SnGeTe (P21/m) was studied in LDA (remark: doubtful: it includes the strain energy of another functional's geometry), where its formation energy referenced to the Cmcm phases of Sn<sub>2</sub>Te and Ge<sub>2</sub>Te equals 56.08 meV per atom.